MgO (Fm3̄m, no. 225) (tensile loading in the [100] direction, uniaxial stress state) was studied in DFT (r2SCAN), where its bond distance r_Mg–O (bond with the largest elongation, ε_tensile = 0%) equals 2.098 angstrom, its bond distance r_Mg–O (bond with the largest elongation, ε_tensile = 1%) equals 2.119 angstrom, its bond distance r_Mg–O (bond with the largest elongation, ε_tensile = 2.5%) equals 2.150 angstrom, its bond distance r_Mg–O (bond with the largest elongation, ε_tensile = 5%) equals 2.202 angstrom, its bond distance r_Mg–O (bond with the largest elongation, ε_tensile = 7.5%) equals 2.255 angstrom and its bond distance r_Mg–O (bond with the largest elongation, ε_tensile = 10%) equals 2.307 angstrom.